Q: What does WC give for rhombohedral HgGeO3 (R32, #155) (-3% biaxial strain in the (0001) plane) (remark: doubtful)?
A: The N(E) within ~0.2 eV of E_F is 0.038 states/eV per atom.

Task: estimate the rev-vdW-DF2 result for Cd3BN3 (P4/mmm) (+2% uniaxial strain along [100], other dimensions held).
Answer: N(E) within ~0.2 eV of E_F 0.085 states/eV per atom

Q: What does r2SCAN meta-GGA give for hexagonal ZnTi6Sb (P-6m2, #187) (at 7.5 GPa)?
A: The N(E) within ~0.2 eV of E_F is 0.709 states/eV per atom.

Task: estimate the PBE+D4 result for Ag6NBr3 (Fm-3m) (remark: doubtful).
Answer: N(E) within ~0.2 eV of E_F 0.041 states/eV per atom

Q: What does DFT (PBEsol) give for L12 PtNi3 (Pm-3m)?
A: The N(E) within ~0.2 eV of E_F is 1.666 states/eV per atom, the mean magnitude of the group velocity on the Fermi surface is 2.510 10⁵ m/s, the spin polarization near the Fermi level is -66.16 % and the largest atomic spin magnetic moment is 0.730 Bohr magnetons.

Task: estimate the r2SCAN meta-GGA result for trigonal AlNbTiC (P-3m1, #164) (+1.2% uniaxial strain along [0001]).
Answer: N(E) within ~0.2 eV of E_F 0.286 states/eV per atom, strain energy 1.591 meV/atom and axial stress under uniaxial loading (tensile positive) 3.161 GPa

Task: estimate the DFT (PBEsol) result for Ba2Cu2PSb (P-6m2).
Answer: N(E) within ~0.2 eV of E_F 0.216 states/eV per atom

Q: What does r2SCAN meta-GGA give for γ′-Co3Ti (remark: doubtful)?
A: The N(E) within ~0.2 eV of E_F is 0.812 states/eV per atom, the mean magnitude of the group velocity on the Fermi surface is 2.883 10⁵ m/s, the spin polarization near the Fermi level is -91.31 % and the largest atomic spin magnetic moment is 1.254 Bohr magnetons.